Computed values

* Ti₇Ta₅C₉ (#8): r²SCAN modulus of rigidity 179 GPa, modulus of elasticity 434 GPa
* RbTlNb₂Mo₂O₁₂ (#160): r²SCAN calculated density 5.61 g/cm^3, energy relative to competing phases 120 meV/atom, cohesive energy of the solid 5.65 eV/atom
* AcC₂ (#139): r2SCAN, at 300 K with vibrations V(300 K) from r2SCAN with phonon contributions 19.23 Å³ per atom
* Sr₂LaCu₃O₆ (#63): r²SCAN B0 105 GPa
* Ca₂OBr₂ (#72): r²SCAN formation energy from the elements -2.7 eV/atom
* Ho₂Al (#62), (102) facet: r²SCAN surface energy 1.3 J m⁻²
* ScAsTe₃ (#62), (103) facet: r2SCAN+rVV10 surface energy 0.2 J m⁻²
* Hg3Be4Te7 (C2), (102) surface: r²SCAN IP 5.4 eV